Compound & Case & Method & Remark & Energy of the adsorbed products relative to the separated reactants [eV] & Reaction energy between isolated reactants and isolated products [eV] \\
\hline
bare amorphous HfO₂ surface & reaction [C6H7N]* + HfCl4 → [C6H7N]·HfCl4* at a full inhibitor layer of aniline (bound by aniline → C6H6N* + H*; 1.7 per nm²), A = 1.19 nm² per cell & ωB97M-V//r2SCAN+rVV10 & not checked against measurements; one patch of a glass that a learned potential made & -1.88 & 1.30 \\